DFT results

According to HSE06, Sr3Ru2O7 (Ccce) has an electron band mass of 3.80 m0.
According to r²SCAN, Ga₃Zn₄AgLa₂ (P4̄m2) has an average interband ε₂ between 800 and 2500 nm of 33.
At the r²SCAN level, VZr₂B₆ (P6/mmm) shows a net spin moment of 0.00 Bohr magnetons per atom.
At the r2SCAN+rVV10 level, RbTl2TaTe4 (I222) shows a formation enthalpy of -0.48 eV atom⁻¹.
According to HSE06, C₆H₆CoN₈O₄ (C2/c) has a calculated electronic band gap of 4.55 eV.
At the r2SCAN+rVV10 level, ZrGaCuTe₃ (P2₁/m) shows an average volume of copper atoms by Bader partitioning of 14.7 Å³, an average volume of gallium atoms by Bader partitioning of 21.8 Å³, an average volume of zirconium atoms by Bader partitioning of 15.1 Å³ and an average volume of tellurium atoms by Bader partitioning of 35.9 Å³.
According to r²SCAN, Ba2SrIn (P4mm) has a number of 5p electrons per barium atom in filled states of 6.0, a mean energy of the filled barium 5p states measured from the Fermi level of -14.64 eV, a number of 5s electrons per indium atom in filled states of 1.7, a mean energy of the filled indium 5s states measured from the Fermi level of -5.07 eV, a number of 5p electrons per indium atom in filled states of 3.0 and a mean energy of the filled indium 5p states measured from the Fermi level of -1.04 eV.
At the r²SCAN level, InKS₂ (R3̄m) shows a m_e* (∥ ab) of 0.26 m0 and an effective mass of electrons along the crystallographic c axis of 0.37 m0.